Simulation summary

At the r2SCAN level, Pt$_{5}$Ni$_{3}$ (space group P4/mmm, No. 123) (spins antiparallel between neighbouring (110) planes) (remark: doubtful: it includes the strain energy of another functional's geometry) shows a ΔE relative to the ferromagnetic (FM) start of 75.59 meV per Ni atom.